- an α-In2Se3-type monolayer of Al2Te3, in a form with both metals fourfold, on its own relaxed lattice: r²SCAN (remark: not checked against measurements) energy relative to the polar form 143.52 meV per 5-atom cell